{"formula": "monoclinic Ta₃HfMn₂Sb₂", "sg": "#6", "xc": "SevenNet-l3i5 (machine-learned potential)", "bulk modulus K [GPa]": 157}
{"formula": "Re3S4Cl", "sg": "P-1", "xc": "PET-MAD-S 1.6+D3(BJ) (machine-learned potential)", "bulk modulus K [GPa]": 33}
{"formula": "ferroelectric lithium tantalate", "sg": "#161", "xc": "PBE", "bulk modulus K [GPa]": 123, "expt.": "bulk modulus 124.6 GPa (single crystal, 298 K, constant E, Reuss value from measured single-crystal elastic constants)"}
{"formula": "Na4Ta3SbO12", "sg": "P-1", "xc": "SevenNet-0 (machine-learned potential)", "bulk modulus K [GPa]": 120}
{"formula": "monoclinic ZrSn₂GeSi₂N₈", "sg": "#6", "xc": "PET-OMat-S (machine-learned potential)", "bulk modulus K [GPa]": 129}
{"formula": "triclinic ordered Li₂GeSe₂.₅S₀.₅", "sg": "#1", "xc": "PET-MAD-S 1.6 (machine-learned potential)", "bulk modulus K [GPa]": 31}
{"formula": "Fe2CoPt2Ni3", "sg": "C2/m", "xc": "MACE-MPA-0 (machine-learned potential)", "bulk modulus K [GPa]": 210}
{"formula": "Al2GaBAs4", "sg": "P-42m", "xc": "PBE", "bulk modulus K [GPa]": 75}
{"formula": "rock-salt calcium selenide", "sg": "#225", "xc": "LDA", "bulk modulus K [GPa]": 57, "expt.": "bulk modulus 51 GPa"}
{"formula": "monoclinic ordered In₀.₂₅Al₀.₇₅As₀.₇₅Sb₀.₂₅", "sg": "#8", "xc": "PBEsol", "bulk modulus K [GPa]": 62}
{"formula": "monoclinic ordered Na₀.₅Li₀.₅Si₂N₃", "sg": "#8", "xc": "PBEsol", "bulk modulus K [GPa]": 174}
{"formula": "gallium arsenide", "xc": "LDA", "bulk modulus K [GPa]": 74, "expt.": "bulk modulus 75.4 GPa (single crystal, 298 K, from single-crystal elastic constants)"}
{"formula": "trigonal Ca₉Sn₂GeO₃", "sg": "#164", "xc": "SevenNet-l3i5 (machine-learned potential)", "bulk modulus K [GPa]": 58}
{"formula": "Y2Sc3N5", "sg": "Immm", "xc": "PBEsol", "bulk modulus K [GPa]": 192}
{"formula": "hexagonal MoSiC₂", "sg": "#186", "xc": "PET-OMat-S (machine-learned potential)", "bulk modulus K [GPa]": 202}
{"formula": "orthorhombic ordered In₀.₇₅Ga₀.₂₅P₀.₅As₀.₅", "sg": "#42", "xc": "PBE", "bulk modulus K [GPa]": 56}
{"formula": "trigonal Y₃Ti₅CdSi₆", "sg": "#157", "xc": "PET-OMat-S (machine-learned potential)", "bulk modulus K [GPa]": 82}
{"formula": "triclinic NbWSi₄", "sg": "#2", "xc": "PET-MAD-S 1.6 (machine-learned potential)", "bulk modulus K [GPa]": 175}
{"formula": "monoclinic ordered MgSn₀.₅Ge₀.₅O₃", "sg": "#8", "xc": "rigid-ion Morse (force field)", "bulk modulus K [GPa]": 125}
{"formula": "orthorhombic ordered TaAs₀.₅P₀.₅", "sg": "#44", "xc": "PBEsol", "bulk modulus K [GPa]": 205}
{"formula": "monoclinic HfNiGeSi", "sg": "#11", "xc": "PET-OMat-S (machine-learned potential)", "bulk modulus K [GPa]": 128}
{"formula": "orthorhombic Al₂GaN₃", "sg": "#36", "xc": "MACE-MPA-0 (machine-learned potential)", "bulk modulus K [GPa]": 174}
{"formula": "Al2B2P3N", "sg": "Fmm2", "xc": "PET-OMat-S (machine-learned potential)", "bulk modulus K [GPa]": 134}
{"formula": "Fe2CoNi", "sg": "I-4m2", "xc": "MACE-MPA-0 (machine-learned potential)", "bulk modulus K [GPa]": 169}
{"formula": "trigonal SrBiSbO₆", "sg": "#149", "xc": "WC", "bulk modulus K [GPa]": 89}
{"formula": "tetragonal ordered Sn₀.₅Ge₀.₂₅Si₀.₂₅", "sg": "#115", "xc": "GFN1-xTB (tight binding)", "bulk modulus K [GPa]": 66}
{"formula": "cubic Si₈Ge₇C", "sg": "#216", "xc": "MACE-MPA-0 (machine-learned potential)", "bulk modulus K [GPa]": 68}
{"formula": "SnGeS4", "sg": "I41/a", "xc": "PET-OMat-S+D3(BJ) (machine-learned potential)", "bulk modulus K [GPa]": 33}
{"formula": "orthorhombic Cs₂Pd₂PtS₄", "sg": "#69", "xc": "PET-MAD-S 1.6 (machine-learned potential)", "bulk modulus K [GPa]": 25}
{"formula": "LiBiO3", "sg": "R-3", "xc": "SevenNet-l3i5 (machine-learned potential)", "bulk modulus K [GPa]": 63}
{"formula": "hexagonal V₂WTa₃C₆", "sg": "#174", "xc": "PET-OMAD-S (machine-learned potential)", "bulk modulus K [GPa]": 271}
{"formula": "tetragonal Sc₂AsPO₈", "sg": "#119", "xc": "PBE", "bulk modulus K [GPa]": 142}